First-principles data

r2SCAN run on Mo₃Zn₃N [Fd3̄m] finished: mean net atomic charge of Mo from Bader analysis = 0.67 e, mean net atomic charge of Zn from Bader analysis = -0.16 e, mean net atomic charge of N from Bader analysis = -1.54 e
r2SCAN run on Sc2Rh3Sn [P-3m1] finished: mean net atomic charge of Sc from Bader analysis = 1.59 e, mean net atomic charge of Rh from Bader analysis = -1.18 e, mean net atomic charge of Sn from Bader analysis = 0.36 e
r2SCAN run on Hf₂Pd₃ [Cmcm] finished: mean net atomic charge of Hf from Bader analysis = 1.73 e, mean net atomic charge of Pd from Bader analysis = -1.15 e
r2SCAN run on Ti₄Ir₃Zn [Fmmm] finished: mean net atomic charge of Ti from Bader analysis = 1.44 e, mean net atomic charge of Ir from Bader analysis = -1.80 e, mean net atomic charge of Zn from Bader analysis = -0.37 e
r2SCAN run on Ca2Ni3GaSi4 [P-4m2] finished: mean net atomic charge of Ca from Bader analysis = 1.36 e, mean net atomic charge of Ni from Bader analysis = -0.73 e, mean net atomic charge of Ga from Bader analysis = 0.05 e, mean net atomic charge of Si from Bader analysis = -0.14 e
r2SCAN run on MoP4 [C2/c] finished: mean net atomic charge of Mo from Bader analysis = 0.84 e, mean net atomic charge of P from Bader analysis = -0.21 e
r2SCAN run on YScZnAl [F-43m] finished: mean net atomic charge of Y from Bader analysis = 1.39 e, mean net atomic charge of Sc from Bader analysis = 1.37 e, mean net atomic charge of Zn from Bader analysis = -1.18 e, mean net atomic charge of Al from Bader analysis = -1.59 e
r2SCAN+U+rVV10 run on Rb2CrBr6 [Fm-3m] finished: mean net atomic charge of Rb from Bader analysis = 0.86 e, mean net atomic charge of Cr from Bader analysis = 1.48 e, mean net atomic charge of Br from Bader analysis = -0.53 e